V2Rh3Pt4 (space group C2/m) / r2SCAN / mean spins by Hirshfeld partitioning (V) 0.77 μB
Ti2FePd (space group P4/mmm) / r2SCAN / mean spins by Hirshfeld partitioning (Fe) 1.74 μB
Ti3Fe2Ga (space group P4/mmm) / r2SCAN / mean spins by Hirshfeld partitioning (Fe) 1.58 μB
Zr2CrIn (space group P4/mmm) / r2SCAN / mean spins by Hirshfeld partitioning (Cr) 1.57 μB
YNb2Fe2 (space group I4/mmm) / r2SCAN (remark: The state that began with all its spins parallel has lost its moments, and lies 37 meV per spin above this order in r2SCAN, which is far less than parallel spins do in the model. So its spins don't follow the model, and none of these values can be relied on) / mean spins by Hirshfeld partitioning (Fe) 1.46 μB
V2CrZn (space group P4/mmm) / r2SCAN (remark: The state that began with all its spins parallel has lost its moments, and lies 8.9 meV per spin above this order in r2SCAN, which is far less than parallel spins do in the model. So its spins don't follow the model, and none of these values can be relied on) / mean spins by Hirshfeld partitioning (V) 0.67 μB
Ta2MoFe (space group P4/mmm) / r2SCAN (remark: With all its spins parallel, the crystal lies 7.2 meV per spin above this order in r2SCAN, which is far less than in the model. So its spins don't follow the model, and none of these values can be relied on) / mean spins by Hirshfeld partitioning (Fe) 1.41 μB
Y2Co (space group C2/m) / r2SCAN / mean spins by Hirshfeld partitioning (Co) 1.15 μB
Sr4CrNb3O12 (space group Im-3m) / r2SCAN / mean spins by Hirshfeld partitioning (Cr) 2.48 μB
ScTiFeCo (space group F-43m) / r2SCAN / mean spins by Hirshfeld partitioning (Fe) 1.08 μB / mean spins by Hirshfeld partitioning (Co) 1.02 μB
Cs3TiTe3 (space group C2/m) / r2SCAN (remark: The state that began with all its spins parallel has moments of quite other sizes, and lies 26 meV per spin above this order in r2SCAN+rVV10, which is far less than in the model. So its spins don't follow the model, and none of these values can be relied on) / mean spins by Hirshfeld partitioning (Ti) 0.50 μB
Ti2CrIn (space group P4/mmm) / r2SCAN / mean spins by Hirshfeld partitioning (Cr) 1.03 μB
CrRu4Ga3 (space group I4/mmm) / r2SCAN / mean spins by Hirshfeld partitioning (Cr) 2.46 μB
Ti3Fe2Rh (space group P4/mmm) / r2SCAN / mean spins by Hirshfeld partitioning (Fe) 1.42 μB
Ti2Co2Au (space group P4/mbm) / r2SCAN / mean spins by Hirshfeld partitioning (Co) 0.66 μB
Sc12Co6Rh (space group Im-3) / r2SCAN / mean spins by Hirshfeld partitioning (Co) 0.68 μB
Ti2Co2Pd (space group P4/mbm) / r2SCAN / mean spins by Hirshfeld partitioning (Co) 0.97 μB
VNiRuPt (space group Pmmm) / r2SCAN / mean spins by Hirshfeld partitioning (V) 0.97 μB
Ti3NbMn2 (space group P4/mmm) / r2SCAN / mean spins by Hirshfeld partitioning (Mn) 1.27 μB
Sc6FeGa2 (space group P-62m) / r2SCAN / mean spins by Hirshfeld partitioning (Fe) 2.04 μB
CrRh2Pd (space group P4/mmm) / r2SCAN / mean spins by Hirshfeld partitioning (Cr) 2.46 μB
Sc4CoRh2 (space group R-3m) / r2SCAN / mean spins by Hirshfeld partitioning (Co) 1.07 μB
La3Fe (space group Pnma) / r2SCAN / mean spins by Hirshfeld partitioning (Fe) 1.75 μB
Y12Co6Pd (space group Im-3) / r2SCAN / mean spins by Hirshfeld partitioning (Co) 0.74 μB
La12Co6Cu (space group Im-3) / r2SCAN / mean spins by Hirshfeld partitioning (Co) 0.79 μB
Ti3NbCo (space group C2/m) / r2SCAN / mean spins by Hirshfeld partitioning (Co) 1.21 μB
Sc2ZrCo2 (space group C2/c) / r2SCAN / mean spins by Hirshfeld partitioning (Co) 0.54 μB
Sc2Co2Si (space group C2/c) / r2SCAN / mean spins by Hirshfeld partitioning (Co) 0.70 μB
Sc3FeGa3Sn2 (space group P-62m) / r2SCAN (remark: The state that began with all its spins parallel has lost its moments, and lies 38 meV per spin above this order in r2SCAN, which is far less than parallel spins do in the model. So its spins don't follow the model, and none of these values can be relied on) / mean spins by Hirshfeld partitioning (Fe) 1.41 μB
Hf3FeZn2 (space group Cmmm) / r2SCAN / mean spins by Hirshfeld partitioning (Fe) 1.56 μB